{"compound": "Ra2CaRuO6", "space_group": "Fm-3m", "method": "r²SCAN", "interband ε2 at 0.5 eV": 0.76, "interband ε2 at 0.75 eV": 0.11, "interband ε2 at 1 eV": 1.6, "interband ε2 at 1.25 eV": 6.4, "interband ε2 at 1.5 eV": 2.7, "interband ε2 at 2 eV": 3.9}
{"compound": "Y₃Ag₄AsS₈", "space_group": "R3̄m", "method": "r²SCAN", "n(S 3p) per atom summed over filled states": 4.8, "band center ε_3p − E_VBM of occupied S states [eV]": -2.72}
{"compound": "Sr₂IrIn", "space_group": "Amm2", "method": "r²SCAN", "mean Bader charge on strontium atoms [e]": 1.30, "mean Bader charge on iridium atoms [e]": -1.89, "mean Bader charge on indium atoms [e]": -0.71}
{"compound": "Co₃Ga₃Ge", "space_group": "R3̄m", "method": "r²SCAN", "resistivity–mean free path product along the worst axis [×10⁻¹⁶ Ω m²]": 11.3, "transport spin polarization [%]": 33}
{"compound": "Sc₂MoAg", "space_group": "P4/mmm", "method": "r²SCAN", "EFG tensor eigenvalue Vzz for Sc [×10²¹ V/m²]": 1.32, "(Vxx − Vyy)/Vzz at the Sc site": 0.05, "unsigned quadrupole coupling constant (QCC) of Sc [MHz]": 7.03, "position of the highest-frequency peak in the scandium NQR spectrum [MHz]": 1.51, "EFG tensor eigenvalue Vzz for Mo [×10²¹ V/m²]": 7.77, "(Vxx − Vyy)/Vzz at the Mo site": 0.02}
{"compound": "CrNbSe4", "space_group": "P2/m", "method": "r²SCAN+rVV10", "Cr 3d projected DOS at the Fermi level (states/eV per Cr atom)": 0.073, "Nb 4d projected DOS at the Fermi level (states/eV per Nb atom)": 0.26, "Se 4p projected DOS at the Fermi level (states/eV per Se atom)": 0.11}
{"compound": "CaGa₂Bi", "space_group": "P4/mmm", "method": "r²SCAN", "mean atoms-in-molecules (AIM) basin volume for Ca [Å³]": 14.1, "mean atoms-in-molecules (AIM) basin volume for Ga [Å³]": 24.4, "mean atoms-in-molecules (AIM) basin volume for Bi [Å³]": 33.8}
{"compound": "NaInGa2I4", "space_group": "P2/m", "method": "r²SCAN + spin-orbit coupling", "magnitude of the valence-band spin splitting [meV]": 0.00, "α (VB spin splitting) [eV Å]": 0.00, "magnitude of the conduction-band spin splitting [meV]": 0.00, "coefficient α of the linear-in-k spin splitting in the conduction band [eV Å]": 0.00}